Computed values

r2SCAN+rVV10//rev-vdW-DF2 run on SiH3 adsorbed on Si-terminated MnP-type RhSi(011) (axes b < a < c) precovered with 8.8 Cl per nm², 1.58 nm² cell (remark: the same calculation in rev-vdW-DF2 missed its lab check on clean surfaces) finished: formation energy w.r.t. SiH4(g) + H2(g) = -1.01 eV
dielectric-dependent range-separated hybrid r2SCAN run on H_ad–Sn_W complex, free-standing 2H-phase WS2 single layer finished: upper end of the range of stable charges = 1 e, most negative thermodynamically stable charge = -1 e
r2SCAN run on non-crystalline Ga-Zn oxide of metal composition Ga:Zn = 1:2, O atom (bonded to 1 Ga and 2 Zn; 2.68 Å from the defect) at interstitial H (charge -1; as a hydroxyl; nearest metals Zn at 2.4 Å, Zn at 2.5 Å, Ga at 2.6 Å, Zn at 2.7 Å and Ga at 3.2 Å) (remark: not checked against measurements; a learned potential made the glass; the structure isn't a minimum in HSE06; metals trap two of the electrons, and in HSE06 such forms are almost never as stable as charge +1; includes a lasting rearrangement of the glass; without the cell's charged background, about 0.2 eV higher per unit of positive charge; with the core hole its sign may differ) finished: initial-state O 1s core-level binding energy shift relative to the O average in the defect-free film = -0.42 eV, initial-state oxygen 1s core-electron binding energy minus that of the same atom without the defect = 0.35 eV
r2SCAN run on non-crystalline Ga-Zn oxide of metal composition Ga:Zn = 1:1, Ga atom (neighbours O at 1.81, 1.88, 1.90 and 2.25 Å; H at 1.66 Å; nearest metal Zn at 2.75 Å; 1.66 Å from the defect) at an O vacancy holding one H (charge -1; as H on metal; the missing O was bonded to 2 Ga and 1 Zn; nearest metals Zn at 1.7 Å, Ga at 1.9 Å, Zn at 2.5 Å, Zn at 3.0 Å and Ga at 3.1 Å) (remark: such values missed their lab check; a learned potential made the glass; metals trap two of the electrons; includes a lasting rearrangement of the glass) finished: quadrupole interaction constant C_Q of the ⁷¹Ga nucleus = -17.8 MHz, asymmetry η_Q of the quadrupole coupling tensor = 0.13